compound, symmetry, system, method, remark, result
Sn3Pd4LaBa2, P-4m2, "neutral vacancy on the palladium sublattice (V_Pd) (site 2 of 3), 30-atom supercell, elemental reference states", HSE06, doubtful: it includes the strain energy of another functional's geometry, E_form 1.6 eV
CuPd6As, I4/mmm, "(100) surface plane, film thickness 10.1 Å", optPBE-vdW, -, work function 5.2 eV
Cd3Mg3S4Te2, Pm, "neutral vacancy on the magnesium sublattice (V_Mg) (site 1 of 3), 24-atom host supercell", AM05, "doubtful: the moment doesn't fit the electron count, so bands are partly filled on this k-mesh", net spin magnetic moment per cell 1.037 μ_B; maximum atom-resolved spin moment 0.171 μ_B
quaternary Heusler SnCoRhMn, -, "(110) surface plane, film thickness 8.6 Å", MS-B86bl, -, net spin moment 1.3 μB per atom